First-principles data

We ran harmonic transition-state theory on r2SCAN+rVV10//rev-vdW-DF2 on the dissociation of adsorbed BH$_{2}$ into adsorbed BH and H on Rh(100) (remark: the same calculation in rev-vdW-DF2 missed its lab check on barriers) and found that its log10 of the forward rate constant in s⁻¹ (200 °C) is 11.4, its log10 of the forward rate constant in s⁻¹ (300 °C) is 11.8, its log10 of the forward rate constant in s⁻¹ (400 °C) is 12.1 and its log10 of the backward rate constant in s⁻¹ (300 °C, per site at unit coverages) is 9.8.
When SiClF$_{3}$(a) → SiClF$_{2}$(a) + F(a) on Ti$_{5}$Si$_{3}$(0001)-Si/Ti is calculated with harmonic transition-state theory on rev-vdW-DF2 (remark: this method missed its lab check on barriers; the program warned about an electronic state; the barrier may be too low, as DFT didn't follow the whole path), the log10 of the forward rate constant in s⁻¹ (200 °C) is 11.8, the log10 of the forward rate constant in s⁻¹ (300 °C) is 12.0, the log10 of the forward rate constant in s⁻¹ (400 °C) is 12.1, the log10 of the backward rate constant in s⁻¹ (300 °C, per site at unit coverages) is -1.1 and the log10 of the reaction probability per collision from the gas (300 °C) is 0.0.
We ran harmonic transition-state theory on optB88-vdW//rev-vdW-DF2 on the reaction Co(iPr-dad)2* → Co(CH3CH(CH3)NCHCNCH(CH3)CH3)(iPr-dad)* + H* on Si-terminated CoSi2(111) precovered with 4.0 CH3 per nm² (1.49 nm² cell, iPr-dad: 1,4-diisopropyl-1,4-diazabutadiene) (remark: the same calculation in rev-vdW-DF2 missed its lab check on clean surfaces' barriers; the layer rearranges into a higher form than its reference, and a lower one may exist; may be too fast, as any rise to the separated fragments isn't counted) and found that its log10 of the forward rate constant in s⁻¹ (200 °C) is 5.7, its log10 of the forward rate constant in s⁻¹ (300 °C) is 6.9 and its log10 of the forward rate constant in s⁻¹ (400 °C) is 7.7.
We ran harmonic transition-state theory on r2SCAN+rVV10//rev-vdW-DF2 on the reaction H$_{2}$* → 2 H* on Co/Si-terminated CoSi(100) precovered with 8.5 Cl per nm² (A = 1.17 nm²) (remark: the same calculation in rev-vdW-DF2 missed its lab check on clean surfaces' barriers; the surface itself rearranges; the slab's lower magnetic state isn't used) and found that its log10 of the forward rate constant in s⁻¹ (200 °C) is 12.5, its log10 of the forward rate constant in s⁻¹ (300 °C) is 12.6, its log10 of the forward rate constant in s⁻¹ (400 °C) is 12.7 and its log10 of the backward rate constant in s⁻¹ (300 °C, per site at unit coverages) is 10.5.
When the reaction Hhfac* → hfac* + H* on Ir(100) (Hhfac: hexafluoroacetylacetone (enol), hfac: hexafluoroacetylacetonate) is calculated with harmonic transition-state theory on optB88-vdW//rev-vdW-DF2 (remark: the same calculation in rev-vdW-DF2 missed its lab check on barriers), the log10 of the forward rate constant in s⁻¹ (200 °C) is 5.8, the log10 of the forward rate constant in s⁻¹ (300 °C) is 7.2, the log10 of the forward rate constant in s⁻¹ (400 °C) is 8.1, the log10 of the backward rate constant in s⁻¹ (300 °C, per site at unit coverages) is 4.5 and the log10 of the reaction probability per collision from the gas (300 °C) is 0.0.
We ran harmonic transition-state theory on rev-vdW-DF2 on the reaction SiCH3* + H* → CH4* + Si* on Ni/Si-terminated NiSi(010) (axes b < a < c) (remark: this method missed its lab check on barriers) and found that its log10 of the forward rate constant in s⁻¹ (200 °C, per site at unit coverages) is -7.8, its log10 of the forward rate constant in s⁻¹ (300 °C, per site at unit coverages) is -4.2, its log10 of the forward rate constant in s⁻¹ (400 °C, per site at unit coverages) is -1.6 and its log10 of the backward rate constant in s⁻¹ (300 °C, per site at unit coverages) is -1.1.
When the elementary step NH$_{3}$(ads) + O(ads) → NH$_{2}$(ads) + OH(ads) on the Al-terminated (100) surface of NiAl is calculated with harmonic transition-state theory on rev-vdW-DF2 (remark: this method missed its lab check on barriers; a lower minimum lies just before the saddle), the log10 of the forward rate constant in s⁻¹ (200 °C, per site at unit coverages) is 13.0, the log10 of the forward rate constant in s⁻¹ (300 °C, per site at unit coverages) is 12.8 and the log10 of the forward rate constant in s⁻¹ (400 °C, per site at unit coverages) is 12.6.
We ran harmonic transition-state theory on rev-vdW-DF2 on the reaction dmap* + HI* → Hdmap* + I* on Cu(111) (Hdmap: 1-dimethylamino-2-propanol, dmap: 1-dimethylamino-2-propoxide) (remark: this method missed its lab check on barriers; a lower path, on which other bonds change too, may exist) and found that its log10 of the forward rate constant in s⁻¹ (200 °C, per site at unit coverages) is 8.1, its log10 of the forward rate constant in s⁻¹ (300 °C, per site at unit coverages) is 8.8, its log10 of the forward rate constant in s⁻¹ (400 °C, per site at unit coverages) is 9.3 and its log10 of the backward rate constant in s⁻¹ (300 °C, per site at unit coverages) is -1.5.
When the reaction Ru(CH2CHCHCH2)(PhEt)* → Ru(CH2CHCCH2)(PhEt)* + H* on Ru(10-15) precovered with 11.8 H per nm² (1.69 nm² cell, PhEt: ethylbenzene) is calculated with harmonic transition-state theory on RPBE//rev-vdW-DF2 (remark: an adsorbate's ring lies on the surface, and has nearly left its metal; may be too fast, as any rise to the separated fragments isn't counted), the log10 of the forward rate constant in s⁻¹ (200 °C) is 5.5, the log10 of the forward rate constant in s⁻¹ (300 °C) is 6.9 and the log10 of the forward rate constant in s⁻¹ (400 °C) is 7.8.
We ran harmonic transition-state theory on RPBE//rev-vdW-DF2 on ring cleavage of surface-bound cyclo[C(O)CCHCH$_{2}$CHCCH$_{2}$CH$_{2}$] to give the open-chain species CCHCH$_{2}$CHCCH$_{2}$CH$_{2}$CO* on Pt(111) and found that its log10 of the forward rate constant in s⁻¹ (200 °C) is 3.0, its log10 of the forward rate constant in s⁻¹ (300 °C) is 4.8, its log10 of the forward rate constant in s⁻¹ (400 °C) is 6.1 and its log10 of the backward rate constant in s⁻¹ (300 °C) is -3.8.
When the reaction Mo(cyclo[C(CH2)CHCHCHCHCH])(PhMe)* → Mo(PhMe)* + cyclo[C(CH2)CHCHCHCHCH]* on Mo(110) precovered with 9.1 O per nm² (A = 1.75 nm²) is calculated with harmonic transition-state theory on optB88-vdW//rev-vdW-DF2 (remark: the same calculation in rev-vdW-DF2 missed its lab check on clean surfaces' barriers; the saddle has no imaginary mode on a rigid slab; the saddle is mainly another motion than the bond's breaking), the log10 of the forward rate constant in s⁻¹ (200 °C) is 9.1, the log10 of the forward rate constant in s⁻¹ (300 °C) is 9.8, the log10 of the forward rate constant in s⁻¹ (400 °C) is 10.2 and the log10 of the backward rate constant in s⁻¹ (300 °C, per site at unit coverages) is 2.7.
When Ta(NH)I$_{4}$* + HI* formation from Ta(HI)(NH)I$_{4}$* on the (10-11) plane of ε-TaN with a terminating N layer is calculated with harmonic transition-state theory on rev-vdW-DF2 (remark: this method missed its lab check on barriers; further bonds break past the saddle), the log10 of the forward rate constant in s⁻¹ (200 °C) is 12.2, the log10 of the forward rate constant in s⁻¹ (300 °C) is 12.2 and the log10 of the forward rate constant in s⁻¹ (400 °C) is 12.2.
When Al(N(CH$_{3}$)$_{2}$)(Me-amd)* → Al(N(CH$_{3}$)$_{2}$)* + Me-amd* on the Al/Ru-terminated RuAl(110) surface (Me-amd: N,N'-dimethylacetamidinate) is calculated with harmonic transition-state theory on RPBE//rev-vdW-DF2, the log10 of the forward rate constant in s⁻¹ (200 °C) is 2.5, the log10 of the forward rate constant in s⁻¹ (300 °C) is 4.2, the log10 of the forward rate constant in s⁻¹ (400 °C) is 5.4 and the log10 of the backward rate constant in s⁻¹ (300 °C, per site at unit coverages) is 5.8.
When Al(CH$_{3}$)BrCl(ads) → AlBrCl(ads) + CH$_{3}$(ads) on Al-terminated ZrAl3-type ZrAl$_{3}$(110) is calculated with harmonic transition-state theory on rev-vdW-DF2 (remark: this method missed its lab check on barriers), the log10 of the forward rate constant in s⁻¹ (200 °C) is 8.8, the log10 of the forward rate constant in s⁻¹ (300 °C) is 9.4, the log10 of the forward rate constant in s⁻¹ (400 °C) is 9.8, the log10 of the backward rate constant in s⁻¹ (300 °C, per site at unit coverages) is 11.6 and the log10 of the reaction probability per collision from the gas (300 °C) is 0.0.
When chlorine transfer from ScCl$_{3}$* to the Sc/Si-terminated ScSi(010) surface (c < a < b axis convention) to give ScCl$_{2}$* and Cl* is calculated with harmonic transition-state theory on r2SCAN+rVV10//rev-vdW-DF2 (remark: the same calculation in rev-vdW-DF2 missed its lab check on barriers), the log10 of the forward rate constant in s⁻¹ (200 °C) is 4.8, the log10 of the forward rate constant in s⁻¹ (300 °C) is 6.2, the log10 of the forward rate constant in s⁻¹ (400 °C) is 7.2, the log10 of the backward rate constant in s⁻¹ (300 °C, per site at unit coverages) is 10.5 and the log10 of the reaction probability per collision from the gas (300 °C) is 0.0.
We ran harmonic transition-state theory on optB88-vdW//rev-vdW-DF2 on the reaction NiI2* → NiI* + I* on Al-terminated Ni2Al3(10-11) (remark: the same calculation in rev-vdW-DF2 missed its lab check on barriers) and found that its log10 of the forward rate constant in s⁻¹ (200 °C) is 11.6, its log10 of the forward rate constant in s⁻¹ (300 °C) is 11.8, its log10 of the forward rate constant in s⁻¹ (400 °C) is 11.8 and its log10 of the backward rate constant in s⁻¹ (300 °C, per site at unit coverages) is 11.1.
We ran harmonic transition-state theory on optB88-vdW//rev-vdW-DF2 on the reaction CuCl* + Al* → AlCl* + Cu* on Al/Cu-terminated η2-CuAl(001) (axes b < c < a) (remark: the same calculation in rev-vdW-DF2 missed its lab check on barriers; the saddle is only one stage's, and another may be higher; DFT didn't follow the whole path) and found that its log10 of the forward rate constant in s⁻¹ (200 °C, per site at unit coverages) is 5.4, its log10 of the forward rate constant in s⁻¹ (300 °C, per site at unit coverages) is 6.7, its log10 of the forward rate constant in s⁻¹ (400 °C, per site at unit coverages) is 7.7 and its log10 of the backward rate constant in s⁻¹ (300 °C, per site at unit coverages) is 9.3.
When the reaction Ni(acac)* → Ni(CH3C(O)CHC(CH2)O)* + H* on Si-terminated NiSi2(111) (acac: acetylacetonate) is calculated with harmonic transition-state theory on r2SCAN+rVV10//rev-vdW-DF2 (remark: the same calculation in rev-vdW-DF2 missed its lab check on barriers; the barrier may be too low, as DFT didn't follow the whole path), the log10 of the forward rate constant in s⁻¹ (200 °C) is 7.0, the log10 of the forward rate constant in s⁻¹ (300 °C) is 8.1, the log10 of the forward rate constant in s⁻¹ (400 °C) is 8.8 and the log10 of the backward rate constant in s⁻¹ (300 °C, per site at unit coverages) is 6.6.
We ran harmonic transition-state theory on RPBE//rev-vdW-DF2 on the reaction Cu(Me-amd)* + H* → Cu* + HMe-amd* on Al/Cu-terminated θ-CuAl2(101) (HMe-amd: N,N'-dimethylacetamidine, Me-amd: N,N'-dimethylacetamidinate) and found that its log10 of the forward rate constant in s⁻¹ (200 °C, per site at unit coverages) is -0.2, its log10 of the forward rate constant in s⁻¹ (300 °C, per site at unit coverages) is 2.1, its log10 of the forward rate constant in s⁻¹ (400 °C, per site at unit coverages) is 3.8 and its log10 of the backward rate constant in s⁻¹ (300 °C, per site at unit coverages) is 5.2.
We ran harmonic transition-state theory on optB88-vdW//rev-vdW-DF2 on the reaction W(CH3)* → W* + CH3* on Si-terminated tetragonal WSi2(112) precovered with 14.5 Si per nm² (A = 1.24 nm²) (remark: the same calculation in rev-vdW-DF2 missed its lab check on clean surfaces' barriers; the surface itself rearranges; the search may have missed a lower arrangement of the layer) and found that its log10 of the forward rate constant in s⁻¹ (200 °C) is 3.6, its log10 of the forward rate constant in s⁻¹ (300 °C) is 5.1 and its log10 of the forward rate constant in s⁻¹ (400 °C) is 6.1.
We ran harmonic transition-state theory on RPBE//rev-vdW-DF2 on the reaction Hf(MeCp)2(NH2)* → Hf(MeCp)2* + NH2* on Hf/N-terminated HfN(100) and found that its log10 of the forward rate constant in s⁻¹ (200 °C) is 5.5, its log10 of the forward rate constant in s⁻¹ (300 °C) is 6.9, its log10 of the forward rate constant in s⁻¹ (400 °C) is 8.0 and its log10 of the backward rate constant in s⁻¹ (300 °C, per site at unit coverages) is 8.3.
We ran harmonic transition-state theory on rev-vdW-DF2 on the elementary step cyclo[C(CH$_{3}$)N(CH$_{3}$)SiN(CH$_{3}$)]* → SiN(C(CH$_{3}$)(NCH$_{3}$))(CH$_{3}$)* on the Ni(111) surface (remark: this method missed its lab check on barriers) and found that its log10 of the forward rate constant in s⁻¹ (200 °C) is 8.8, its log10 of the forward rate constant in s⁻¹ (300 °C) is 9.6, its log10 of the forward rate constant in s⁻¹ (400 °C) is 10.1 and its log10 of the backward rate constant in s⁻¹ (300 °C) is 6.7.
When the reaction cyclo[CH(SiCl2)CHCHCHCH]* → cyclo[CH(SiCl)CHCHCHCH]* + Cl* on Si-terminated C49-TiSi2(021) (axes a < c < b) is calculated with harmonic transition-state theory on rev-vdW-DF2 (remark: this method missed its lab check on barriers), the log10 of the forward rate constant in s⁻¹ (200 °C) is 10.0, the log10 of the forward rate constant in s⁻¹ (300 °C) is 10.5, the log10 of the forward rate constant in s⁻¹ (400 °C) is 10.8 and the log10 of the backward rate constant in s⁻¹ (300 °C, per site at unit coverages) is 5.4.
When the reaction ScHCp2* → ScCp2* + H* on Al/Sc-terminated Al3Sc(111) is calculated with harmonic transition-state theory on optB88-vdW//rev-vdW-DF2 (remark: the same calculation in rev-vdW-DF2 missed its lab check on barriers; an adsorbate's ring lies on the surface, and has nearly left its metal), the log10 of the forward rate constant in s⁻¹ (200 °C) is 11.4, the log10 of the forward rate constant in s⁻¹ (300 °C) is 11.7 and the log10 of the forward rate constant in s⁻¹ (400 °C) is 11.9.
We ran harmonic transition-state theory on r2SCAN+rVV10//rev-vdW-DF2 on F atom transfer from adsorbed SiF$_{4}$ to the Si-terminated Mo$_{5}$Si$_{3}$(110) surface, leaving SiF$_{3}$* (remark: the same calculation in rev-vdW-DF2 missed its lab check on barriers) and found that its log10 of the forward rate constant in s⁻¹ (200 °C) is 2.8, its log10 of the forward rate constant in s⁻¹ (300 °C) is 4.4, its log10 of the forward rate constant in s⁻¹ (400 °C) is 5.4, its log10 of the backward rate constant in s⁻¹ (300 °C, per site at unit coverages) is 1.2 and its log10 of the reaction probability per collision from the gas (300 °C) is -8.3.
We ran harmonic transition-state theory on rev-vdW-DF2 on SiF$_{4}$* → SiF$_{3}$* + F* on Ru/Si-terminated RuSi(110) (CsCl-type) with 3.1 Cl per nm² already adsorbed (A = 0.97 nm²) (remark: this method missed its lab check on clean surfaces' barriers; DFT didn't follow the whole path) and found that its log10 of the forward rate constant in s⁻¹ (200 °C) is 3.2, its log10 of the forward rate constant in s⁻¹ (300 °C) is 4.7, its log10 of the forward rate constant in s⁻¹ (400 °C) is 5.8, its log10 of the backward rate constant in s⁻¹ (300 °C, per site at unit coverages) is 1.7 and its log10 of the reaction probability per collision from the gas (300 °C, if the layer doesn't block it) is -8.2.
We ran harmonic transition-state theory on optB88-vdW//rev-vdW-DF2 on the reaction Pt(CH3)2(CO)2* → Pt(CH3)(CO)2* + CH3* on Si-terminated PtSi(011) (axes b < a < c) precovered with 3.8 N(CH3)2 per nm² (A = 1.58 nm²) (remark: the same calculation in rev-vdW-DF2 missed its lab check on clean surfaces' barriers; may be too fast, as any rise to the separated fragments isn't counted) and found that its log10 of the forward rate constant in s⁻¹ (200 °C) is 8.0, its log10 of the forward rate constant in s⁻¹ (300 °C) is 8.9, its log10 of the forward rate constant in s⁻¹ (400 °C) is 9.5 and its log10 of the reaction probability per collision from the gas (300 °C, if the layer doesn't block it) is -3.4.
We ran harmonic transition-state theory on r2SCAN+rVV10//rev-vdW-DF2 on the reaction AlH3(N(CH3)3)* → AlH2(N(CH3)3)* + H* on Al/Ir-terminated IrAl(110) precovered with 6.8 Cl per nm² (A = 1.02 nm²) (remark: the same calculation in rev-vdW-DF2 missed its lab check on clean surfaces' barriers; it may split as it lands; the saddle has no imaginary mode on a rigid slab; may be too fast, as any rise to the separated fragments isn't counted) and found that its log10 of the forward rate constant in s⁻¹ (200 °C) is 11.6, its log10 of the forward rate constant in s⁻¹ (300 °C) is 11.8 and its log10 of the forward rate constant in s⁻¹ (400 °C) is 11.9.
We ran harmonic transition-state theory on rev-vdW-DF2 on the reaction MoH2(cyclo[CCHCHCHCH])(Cp)* → MoH2(Cp)* + cyclo[CCHCHCHCH]* on Mo/N-terminated β-Mo2N(001) (remark: this method missed its lab check on barriers; an adsorbate's ring lies on the surface, and has nearly left its metal) and found that its log10 of the forward rate constant in s⁻¹ (200 °C) is 11.2, its log10 of the forward rate constant in s⁻¹ (300 °C) is 11.6 and its log10 of the forward rate constant in s⁻¹ (400 °C) is 11.9.
When the reaction Zr(cyclo[CCHCHCHCH])(CH3)2(Cp)* → Zr(CH3)2(Cp)* + cyclo[CCHCHCHCH]* on Si-terminated ZrSi2(021) (axes c < a < b) is calculated with harmonic transition-state theory on optB88-vdW//rev-vdW-DF2 (remark: the same calculation in rev-vdW-DF2 missed its lab check on barriers; the path may rise further; only an estimate, as no saddle converged), the log10 of the forward rate constant in s⁻¹ (200 °C) is -0.5, the log10 of the forward rate constant in s⁻¹ (300 °C) is 2.0, the log10 of the forward rate constant in s⁻¹ (400 °C) is 3.8 and the log10 of the backward rate constant in s⁻¹ (300 °C, per site at unit coverages) is 0.3.
When the reaction AlH(iPr-amd)* → AlH* + iPr-amd* on Co(0001) (iPr-amd: N,N'-diisopropylacetamidinate) is calculated with harmonic transition-state theory on rev-vdW-DF2 (remark: this method missed its lab check on barriers), the log10 of the forward rate constant in s⁻¹ (200 °C) is 7.2, the log10 of the forward rate constant in s⁻¹ (300 °C) is 8.2 and the log10 of the forward rate constant in s⁻¹ (400 °C) is 8.9.
When the reaction Mo(N(CH3)2)4* → Mo(N(CH3)2)3* + N(CH3)2* on Si-terminated tetragonal MoSi2(112) precovered with 1.2 N(CH3)2 per nm² (1.65 nm² cell) is calculated with harmonic transition-state theory on optB88-vdW//rev-vdW-DF2 (remark: the same calculation in rev-vdW-DF2 missed its lab check on clean surfaces' barriers; the saddle has no imaginary mode on a rigid slab; the barrier may be too low, as DFT didn't follow the whole path), the log10 of the forward rate constant in s⁻¹ (200 °C) is 12.8, the log10 of the forward rate constant in s⁻¹ (300 °C) is 12.8, the log10 of the forward rate constant in s⁻¹ (400 °C) is 12.8, the log10 of the backward rate constant in s⁻¹ (300 °C, per site at unit coverages) is -8.5 and the log10 of the reaction probability per collision from the gas (300 °C, if the layer doesn't block it) is 0.0.